Computed values

Task: estimate the r2SCAN+U result for the (10-14) B2MnO6Sn surface in R-3 (outermost layer O, subsurface O and MnSnB2O2).
Answer: filled surface states above valence top 0.59 eV, empty surface states below conduction bottom 0.41 eV and tensile surface stress averaged over directions 1.8 N/m

Q: What does r²SCAN give for the (110) In3O8P2 surface in I-43d (outermost layer half a layer of O, subsurface O (out of PO3), half a layer of In2P2O4, PO2 (out of PO3), half a layer of O and In4O2)?
A: The filled surface states above valence top is 0.40 eV, the empty surface states below conduction bottom is 0.38 eV and the tensile surface stress averaged over directions is 0.4 N/m.

Q: What does r2SCAN+rVV10 give for the (011) F12Sb2Zn surface in P-1 (outermost layer F, subsurface F and F)?
A: The filled surface states above valence top is 0.65 eV and the tensile surface stress averaged over directions is 0.3 N/m.

Task: estimate the r²SCAN result for the (100) O6PSrV surface in P2_1/c (outermost layer O, subsurface O and VP).
Answer: filled surface states above valence top 0.50 eV and tensile surface stress averaged over directions 0.7 N/m